Calculated properties

We ran DFT (r2SCAN) on Zn₁₆RhSc₂ (space group R3m) and found that its C_abs/V of a small sphere in water (400–700 nm) is 13 μm²/μm³ and its C_abs/V of a small sphere in water (700–1350 nm) is 4.8 μm²/μm³.

We ran r²SCAN+SOC on C₁₃H₁₂N₄O₃S (space group P2₁/m) and found that its valence-band spin splitting is 0.00 meV, its spin-splitting coefficient αVB is 0.00 eV Å, its spin-splitting energy ΔE (CB) is 0.00 meV and its conduction-band spin-splitting coefficient α is 0.00 eV Å.